We ran r²SCAN+U on tetragonal FeNiZnF6 (No. 102) and found that its single-axis rms displacement u_rms (Zn, 298 K) is 0.083 angstrom, its single-axis rms displacement u_rms (Ni, 298 K) is 0.077 angstrom, its single-axis rms displacement u_rms (Fe, 298 K) is 0.081 angstrom and its single-axis rms displacement u_rms (F, 298 K) is 0.104 angstrom.

When cubic Hg3Te2Br2 (No. 199) is calculated with r²SCAN+rVV10, the single-axis rms displacement u_rms (Hg, 298 K) is 0.221 angstrom, the single-axis rms displacement u_rms (Te, 298 K) is 0.173 angstrom and the single-axis rms displacement u_rms (Br, 298 K) is 0.182 angstrom.

When orthorhombic ZnMg2O3 (No. 36) is calculated with r²SCAN, the single-axis rms displacement u_rms (Mg, 298 K) is 0.078 angstrom, the single-axis rms displacement u_rms (Zn, 298 K) is 0.080 angstrom and the single-axis rms displacement u_rms (O, 298 K) is 0.079 angstrom.

When tetragonal AlGaCu2Se4 (No. 121) is calculated with r²SCAN, the single-axis rms displacement u_rms (Cu, 298 K) is 0.127 angstrom, the single-axis rms displacement u_rms (Ga, 298 K) is 0.098 angstrom, the single-axis rms displacement u_rms (Al, 298 K) is 0.096 angstrom and the single-axis rms displacement u_rms (Se, 298 K) is 0.095 angstrom.